Calculated properties

compound	space group	system	method	remark	result
SiGe (F-43m) with In on 6.25% of the Si sites (1.5×10²¹ cm⁻³)	-	ordered alloy, periodic array of neutral dopants, at the undoped r2SCAN lattice, no spin-orbit coupling	LAK on r2SCAN geometries	not checked against measurements	free holes per dopant 1
In	I4/mmm	body-centred tetragonal structure, in tension along [100], other stresses relaxed	GGA-PBEsol	not checked against measurements; in r2SCAN the structure is unstable, or nearly so, even before it's strained; so low a stress is rough, and there may be a later peak; the structure may change to another form before the highest stress; the functionals may not fail in the same way; earlier instabilities weren't tested; the crystal gives way abruptly	engineering strain corresponding to the ideal tensile strength 2.1 %
gaseous Rh(PMe3)⁻	-	singlet, anion of: (trimethylphosphine)rhodium	ωB97M-V//ωB97X-D3(BJ)	more diffuse functions might bind the anion more; the ion is at best metastable	Eel(S = 1) − Eel(S = 0) 0.15 eV
first transition state in the aqueous oxidation of the Ge-Si bond of GeH2(SiH3)-SiH3 (a cluster model of SiGe) by HO2⁻	-	1 further explicit water, etchant at 1 mol/L, multistep oxidation; at this point: Si-O forms	B3LYP-D4/C-PCM	-	distance between the central Ge and the leaving Si 2.390 Å; unsigned wavenumber of the imaginary mode 41 1/cm
gaseous FeMe	-	name: methyliron	PBE0-D3(BJ)//ωB97X-D3(BJ)	not checked against measurements	vertical ionisation energy (VIE) 7.02 eV; adiabatic ionisation energy 7.01 eV; EA_v 0.70 eV; EA (adiabatic) 0.77 eV; vertical detachment energy of the anion 0.82 eV
shorted metal-ferroelectric-metal structure of Pca2_1 Hf₀.₅Zr₀.₅O₂(111) with Ru(0001) as top and bottom electrodes	-	6 cation planes thick, ordered alloy, hcp Ru strained to fit the film, abrupt single-domain model, polarization counted from cubic fluorite, with 1/2 O removed and 1/2 N added for each outermost cation at its top interface, polarized toward the top interface	RPBE on r2SCAN+rVV10 geometries	the same calculation in HSE06 missed its lab check	electron Schottky barrier height with polarization pointing away from the interface 1.59 eV; Φn (P pointing toward the interface) 1.46 eV; Φp (P pointing away from the interface) 2.54 eV; depth of the valence-band maximum below the electrode Fermi level (P toward the interface) 2.68 eV
Cl-passivated Si(100)-2×1 (one Cl on every dimer atom) after Cl-to-F exchange at an areal density of 6.8 nm⁻²	-	recoil ejection of F from the surface, kick along the outward normal to the F atom, which has 1 F-Si bond to the surface and is outermost, 1.18 nm² cell at 0 K, one trajectory after a recoil of 6.915 eV	r2SCAN molecular dynamics	-	local magnetic moment in the atomic spheres of the F at 6.73 fs 0.00 Bohr magnetons; local magnetic moment in the atomic spheres of the F at 14.89 fs 0.00 Bohr magnetons; local magnetic moment in the atomic spheres of the F at 25.4 fs 0.36 Bohr magnetons; local magnetic moment in the atomic spheres of the F at 36.56 fs 0.52 Bohr magnetons; local magnetic moment in the atomic spheres of the F at 53.1 fs 0.58 Bohr magnetons; local magnetic moment in the atomic spheres of the F at 72.29 fs 0.61 Bohr magnetons
the gas-phase reaction W(C2Me2)(CO)5 → W(C2Me2)(CO)4 + CO	-	C2Me2: 2-butyne	PBE0-D3(BJ)	this method missed its lab check	bond strength as the dissociation enthalpy at T = 298 K 84.5 kJ/mol; ΔS(298 K, 1 bar) for the reaction 144 J/(mol K)
cubic CdS	F-43m, #216	As interstitial defect	r²SCAN	the guest may have taken a host atom's site	Q_Bader(As), q = +3 0.91 e; Q_Bader(As), q = -1 -0.25 e
hydrolysis of the Si–C bond of SiF₃-CH₃ (a low-k organosilicate cluster model) in aqueous solution	-	2 further explicit waters, in pure water, an alternative to the lowest path found, associative path	ωB97M-V/C-PCM//B3LYP-D4	this method missed its lab check	ΔG‡ at 25 °C (maximum rise in G from the reactants or any prior minimum) 170.7 kJ/mol
corundum (Al₂O₃)	-	Br dopant on an O site, net spin 1 μB at charge +2 and 0 μB at charge +1, in a metastable form at charge +1	r²SCAN	one charge is never the lowest (negative U); such values missed their lab check	photoluminescence linewidth at 0 K for recombination of a conduction-band electron with the defect in charge state +2 0.66 eV
interstitial O near the interface of Si4O5N2 on Si(001)	-	0.8 Å into the Si from interface 2, bonded to 2 Si at charge 0, Fermi level at the VBM of Si, against O2 molecules	HSE	one site in one model; not checked against measurements	ΔHf (q = 0) -3.90 eV
bare Ru(0001) surface	-	reaction CCTBA → C12H9Co2O6* + H* (by C-H scission; CCTBA = dicobalt hexacarbonyl tert-butylacetylene), 1.01 nm² cell, gas at 10 Pa	transition-state theory on rev-vdW-DF2//r2SCAN+rVV10	this method missed its lab check on sticking probabilities	log10(k_rev/s⁻¹) at 250 °C 6.0; log10 of the reactive sticking probability at 250 °C 0.0
TiRe	Pm-3m	(001) top surface, current along [100], single crystal with fully diffuse surfaces	r2SCAN + a Boltzmann size-effect model	not checked against measurements; its bulk resistivity comes from a calculation that missed its lab check	resistivity at 295 K for a film thickness of 5 nm 12.9 μΩ cm; resistivity at 295 K for a film thickness of 10 nm 9.72 μΩ cm; resistivity at 295 K for a film thickness of 20 nm 8.06 μΩ cm
amorphous gallium zinc oxide (Ga:Zn = 1:1 in atomic ratio) with interstitial hydrogen	-	charge -1, with H bonded to Zn at 1.64 Å, Ga at 1.77 Å, and 2.46 Å from the nearest O	r²SCAN	a learned potential made the glass; this method's wavenumbers just missed their lab check	highest H vibrational frequency in the harmonic approximation 1552 1/cm; net Bader charge of H -0.45 e
4H-SiC	P63mc	vacancy of C next to a vacancy of C, in its lowest form at each charge	HSE	its two charges lie on unlike sites or axes; not checked against measurements	(0/+1) donor level above the valence band 1.74 eV; pressure coefficient of the energy separation from the VBM up to the (+1/0) level 4 meV/GPa; d(EC − ET)/dp, +1/0 level -1 meV/GPa